First-principles data

Q: What does rev-vdW-DF2 give for monoclinic NbTe2 [C2/m]?
A: The formation energy from the elements is -0.46 eV per atom.

Task: estimate the DFT (r2SCAN) result for the (121) facet of orthorhombic Th2B2C3 [Pnnm].
Answer: surface energy 1.19 J m⁻²